Calculated properties

Q: What does DFT (r2SCAN) give for an O atom (bonded to 1 In, 1 Ga and 1 Zn; 2.92 Å from the defect) at an O vacancy holding one H (charge +1; as H on metal; the missing O was bonded to 1 In and 2 Ga; nearest metals Ga at 1.8 Å, In at 2.3 Å, Zn at 2.8 Å, Zn at 2.8 Å and Zn at 3.1 Å) in non-crystalline In–Ga–Zn oxide with [In]:[Ga]:[Zn] = 1:2:1 (remark: not checked against measurements; a learned potential made the glass; without the cell's charged background, about 0.2 eV higher per unit of positive charge; with the core hole its sign may differ)?
A: The initial-state ΔBE(O 1s) vs. the O mean in the defect-free film is -0.18 eV and the ΔE<sub>B</sub>(O 1s, initial state) with respect to the same site in the defect-free cell is -0.23 eV.

Task: estimate the DFT (r2SCAN) result for an O atom (bonded to 3 Ga; 3.60 Å from the defect) at interstitial H (charge -1; as a hydroxyl; nearest metals Ga at 2.3 Å, Ga at 2.4 Å, Ga at 2.6 Å, Ga at 2.7 Å and Zn at 3.1 Å) in amorphous Ga-Zn oxide (Ga:Zn = 5:1) (remark: not checked against measurements; a learned potential made the glass; metals trap two of the electrons; without the cell's charged background, about 0.2 eV higher per unit of positive charge; with the core hole its sign may differ).
Answer: initial-state ΔBE(O 1s) vs. the O mean in the defect-free film 0.45 eV and ΔE<sub>B</sub>(O 1s, initial state) with respect to the same site in the defect-free cell -0.02 eV

Q: What does DFT (r2SCAN) give for an O atom (bonded to 2 In and 1 Ga; 2.57 Å from the defect) at an O vacancy holding one H (charge +1; as H on metal; the missing O was bonded to 1 In and 3 Ga; nearest metals Ga at 1.9 Å, Ga at 1.9 Å, Ga at 2.2 Å, In at 2.3 Å and Ga at 3.4 Å) in amorphous In-Ga oxide (In:Ga = 1:2) (remark: not checked against measurements; a learned potential made the glass; without the cell's charged background, about 0.2 eV higher per unit of positive charge; with the core hole its sign may differ)?
A: The initial-state ΔBE(O 1s) vs. the O mean in the defect-free film is 0.01 eV and the ΔE<sub>B</sub>(O 1s, initial state) with respect to the same site in the defect-free cell is 0.42 eV.

Q: What does DFT (r2SCAN) give for an O atom (bonded to 2 In and 1 Ga; 2.39 Å from the defect) at interstitial H (charge -1; as a hydroxyl; nearest metals In at 2.5 Å, In at 2.6 Å, In at 2.6 Å, Ga at 2.7 Å and Zn at 3.0 Å) in non-crystalline In–Ga–Zn oxide with [In]:[Ga]:[Zn] = 5:1:3 (remark: not checked against measurements; a learned potential made the glass; it may ionize in a larger cell; metals trap two of the electrons, and in HSE06 such forms are almost never as stable as charge +1; without the cell's charged background, about 0.2 eV higher per unit of positive charge; with the core hole its sign may differ)?
A: The initial-state ΔBE(O 1s) vs. the O mean in the defect-free film is -0.16 eV and the ΔE<sub>B</sub>(O 1s, initial state) with respect to the same site in the defect-free cell is 0.28 eV.

Task: estimate the DFT (r2SCAN) result for an O atom (bonded to 1 In and 3 Zn; 3.84 Å from the defect) at an O vacancy (charge +2; the missing O was bonded to 1 In and 3 Zn; nearest metals In at 1.9 Å, Zn at 2.2 Å, Zn at 2.6 Å, Zn at 3.0 Å and Zn at 3.3 Å) in a-InZnO (In:Zn = 1:1) (remark: not checked against measurements; a learned potential made the glass; includes a lasting rearrangement of the glass; without the cell's charged background, about 0.2 eV higher per unit of positive charge; with the core hole its sign may differ).
Answer: initial-state ΔBE(O 1s) vs. the O mean in the defect-free film -0.32 eV and ΔE<sub>B</sub>(O 1s, initial state) with respect to the same site in the defect-free cell -0.02 eV

Task: estimate the DFT (r2SCAN) result for an O atom (bonded to 3 Ga and 1 Zn; 3.16 Å from the defect) at an O vacancy (charge 0; the missing O was bonded to 3 Ga; nearest metals Ga at 1.3 Å, Ga at 1.8 Å, Ga at 2.9 Å, Zn at 3.4 Å and Ga at 3.5 Å) in amorphous Ga-Zn oxide (Ga:Zn = 2:1) (remark: not checked against measurements; a learned potential made the glass; includes a lasting rearrangement of the glass; with the core hole its sign may differ).
Answer: initial-state ΔBE(O 1s) vs. the O mean in the defect-free film 0.25 eV and ΔE<sub>B</sub>(O 1s, initial state) with respect to the same site in the defect-free cell -0.19 eV

Task: estimate the DFT (r2SCAN) result for an O atom (bonded to 2 In and 2 Zn; 3.04 Å from the defect) at an O vacancy holding one H (charge -1; as H on metal; the missing O was bonded to 1 In, 1 Ga and 2 Zn; nearest metals Ga at 2.0 Å, Zn at 2.1 Å, Zn at 2.1 Å, In at 2.5 Å and Ga at 3.3 Å) in non-crystalline In–Ga–Zn oxide with [In]:[Ga]:[Zn] = 3:1:2 (remark: not checked against measurements; a learned potential made the glass; it may ionize in a larger cell; metals trap two of the electrons, and in HSE06 such forms are almost never as stable as charge +1; without the cell's charged background, about 0.2 eV higher per unit of positive charge; with the core hole its sign may differ).
Answer: initial-state ΔBE(O 1s) vs. the O mean in the defect-free film 0.14 eV and ΔE<sub>B</sub>(O 1s, initial state) with respect to the same site in the defect-free cell 0.06 eV

Q: What does DFT (r2SCAN) give for an O atom (bonded to 4 Zn; 3.72 Å from the defect) (the higher in shift of 2 such) at an O vacancy (charge +2; the missing O was bonded to 2 Ga and 1 Zn; nearest metals Ga at 2.1 Å, Zn at 2.6 Å, Zn at 3.0 Å, Ga at 3.3 Å and Zn at 3.4 Å) in a-GaZnO (Ga:Zn = 1:5) (remark: not checked against measurements; a learned potential made the glass; without the cell's charged background, about 0.2 eV higher per unit of positive charge; with the core hole its sign may differ)?
A: The initial-state ΔBE(O 1s) vs. the O mean in the defect-free film is 0.37 eV and the ΔE<sub>B</sub>(O 1s, initial state) with respect to the same site in the defect-free cell is -0.02 eV.

Task: estimate the DFT (r2SCAN) result for an O atom (bonded to 3 In; 3.62 Å from the defect) at an O vacancy (charge +2; the missing O was bonded to 3 In; nearest metals In at 1.9 Å, In at 2.2 Å, In at 2.5 Å, In at 3.0 Å and In at 3.2 Å) in a-InZnO (In:Zn = 2:1) (remark: not checked against measurements; a learned potential made the glass; without the cell's charged background, about 0.2 eV higher per unit of positive charge; with the core hole its sign may differ).
Answer: initial-state ΔBE(O 1s) vs. the O mean in the defect-free film -0.02 eV and ΔE<sub>B</sub>(O 1s, initial state) with respect to the same site in the defect-free cell -0.25 eV

Task: estimate the DFT (r2SCAN) result for an O atom (bonded to 1 In and 2 Ga; 2.86 Å from the defect) at an O vacancy (charge 0; the missing O was bonded to 4 Ga; nearest metals Ga at 1.5 Å, Ga at 2.0 Å, Ga at 2.3 Å, Ga at 2.4 Å and Ga at 3.3 Å) in amorphous In-Ga oxide (In:Ga = 1:5) (remark: not checked against measurements; a learned potential made the glass; with the core hole its sign may differ).
Answer: initial-state ΔBE(O 1s) vs. the O mean in the defect-free film 0.28 eV and ΔE<sub>B</sub>(O 1s, initial state) with respect to the same site in the defect-free cell -0.05 eV

Task: estimate the DFT (r2SCAN) result for an O atom (bonded to 2 Ga and 1 Zn; 4.00 Å from the defect) at interstitial H (charge +1; as a hydroxyl; nearest metals Ga at 2.3 Å, Ga at 2.4 Å, Zn at 2.5 Å, Zn at 2.9 Å and Ga at 3.1 Å) in non-crystalline In–Ga–Zn oxide with [In]:[Ga]:[Zn] = 1:3:2 (remark: not checked against measurements; a learned potential made the glass; includes a lasting rearrangement of the glass; without the cell's charged background, about 0.2 eV higher per unit of positive charge; with the core hole its sign may differ).
Answer: initial-state ΔBE(O 1s) vs. the O mean in the defect-free film 0.27 eV and ΔE<sub>B</sub>(O 1s, initial state) with respect to the same site in the defect-free cell 0.04 eV

Task: estimate the DFT (r2SCAN) result for an O atom (bonded to 1 Ga and 2 Zn; 2.91 Å from the defect) at an O vacancy with one H 2.9 Å away (charge -1; as H on metal; the missing O was bonded to 4 Zn; the metals nearest to the vacant site are Zn at 1.1 Å, Zn at 1.6 Å, Zn at 2.2 Å, Zn at 3.2 Å and Zn at 3.3 Å) in amorphous In-Ga-Zn oxide (In:Ga:Zn = 1:1:4) (remark: not checked against measurements; a learned potential made the glass; metals trap two of the electrons, and in HSE06 such forms are almost never as stable as charge +1; includes a lasting rearrangement of the glass; without the cell's charged background, about 0.2 eV higher per unit of positive charge; with the core hole its sign may differ).
Answer: initial-state ΔBE(O 1s) vs. the O mean in the defect-free film -0.06 eV and ΔE<sub>B</sub>(O 1s, initial state) with respect to the same site in the defect-free cell 0.09 eV